Simulation summary

Crystal & Symmetry & Case & Functional & Remark & Density of states within about 0.2 eV of the Fermi level [states/eV per atom] \\
\hline
orthorhombic AuCa2 & Cmce, No. 64 & under uniaxial strain of -1% in the [100] direction & r2SCAN+SOC & - & 0.772 \\
tetragonal FeMn2Pb & P4/mmm, No. 123 & - & DFT-PBEsol & doubtful & 0.854 \\